formula	case	method	remark	QCC C_Q for Zn-67 [MHz]	EFG asymmetry parameter η
amorphous InZnO_x (In/Zn = 1/1)	Zn atom (bonded to 4 O at 1.87 to 2.09 Å), no defects, quench #3	r2SCAN meta-GGA	such values missed their lab check; a learned potential made the glass	-25.3	0.65